{"formula": "tetragonal Sc-Pt-In compound ScPt2In", "sg": "P4/mmm, tetragonal", "xc": "MS-PBEl", "volume per atom [Å^3/atom]": 17.6}
{"formula": "rhombohedral B5Bi2As2Sb", "sg": "R3m, rhombohedral", "case": "+2% biaxial strain parallel to (0001)", "xc": "r2SCAN+SOC", "volume per atom [Å^3/atom]": 17.9}